PBEsol on HSE06 geometries run on 4H-SiC(0001)/Al2O3 interface structure, mean line of the regular C atoms inside the 4H-SiC in a stack (remark: one small model of the interface) finished: 1σ site-to-site variation in initial-state ΔBE(C 1s) = 0.08 eV